Simulation summary

When Nb4O3 (space group #221) is calculated with PBE, the cell volume per atom is 12.2 A^3/atom.
When PtCs2Te3 (space group #12) is calculated with optB86b-vdW, the cell volume per atom is 37.1 A^3/atom.
We ran r2SCAN+U+rVV10 on CrScF5 (space group #15) and found that its maximum on-site magnetic moment is 3.06 Bohr magnetons, its saturation magnetization is 0.00 T and its energy change from FM to the most stable non-FM ordering is -20 meV per magnetic atom.
We ran a fit to the RPA's screening (on r2SCAN's bands) on TlCs2Cl3 (space group #164) and found that its screening parameter μ is 1.24 Å⁻¹.
When NaMnO2 (space group I41/amd) is calculated with r2SCAN+U+rVV10, the E_form is -2.02 eV/atom.
We ran r²SCAN on ScFeCo4 (space group F-43m) and found that its maximum on-site magnetic moment is 3.18 Bohr magnetons, its saturation magnetization is 1.37 T, its absolute value of the spin polarization at EF is 75 % and its energy change from FM to the most stable non-FM ordering is 140.1 meV per magnetic atom.
When PmZn6 (space group I4/mmm) is calculated with r²SCAN (remark: 4f moments left out), the net magnetization is 0.00 μ_B/atom.
When NbNa2O2 (space group #194) is calculated with r²SCAN, the E_form is -1.87 eV/atom.
We ran PBEsol on Na3Li5F8 (space group F222) and found that its net magnetization is 0.00 μ_B/atom.
When AlCuK2Sb2 (space group #51) (ISPIN = 1) is calculated with PBE, the E_form is -0.30 eV/atom.
When Lu3Te4 (space group #12) is calculated with r2SCAN+D4, the net magnetization is 0.00 μ_B/atom.
We ran r²SCAN on CaSiN2 (space group #152) and found that its theoretical density is 3.28 g/cm³ and its cohesive energy is 5.52 eV/atom.
When Hg2GeSe4 (space group #121) is calculated with HSEsol, the E_form is -0.32 eV/atom.
When InKBr2 (space group #166) is calculated with r2SCAN+rVV10, the calculated E_gap is 2.97 eV.
When TlSr2O3Cl (space group P-6m2) is calculated with r²SCAN, the net magnetization is 0.00 μ_B/atom.
We ran HSE06 on TaK2Cl6 (space group #139) and found that its calculated E_gap is 1.37 eV.